DFT results

| crystal | symmetry | case | theory | remark | result |
|---|---|---|---|---|---|
| Al₂NiTa | I4̄m2, tetragonal | (100) surface, 3.7 Å thick film | DFT-PBE | doubtful: it includes the strain energy of another functional's geometry | surface energy per unit area 1.7 J m⁻² |
| Al₆Co₂IrNi₃ | I4/mmm, tetragonal | neutral aluminum antisite on the nickel site (14-fold site), cell size N_atoms = 24 | LAK | - | N(E) within ~0.4 eV of EF 0.269 states/eV per atom; spin polarization near the Fermi level 14.08 % |